Simulation summary

## Sc3Hf2AlRh6 in #71, under biaxial strain of -2.4% in the (010) plane
PBEsol results
lowest q = 0 optical phonon frequency ν_opt (minus sign if imaginary): 92.82 cm^-1

## IrPtGe in F-43m
PET-OMat-S (machine-learned potential) results
bulk elastic modulus: 199 GPa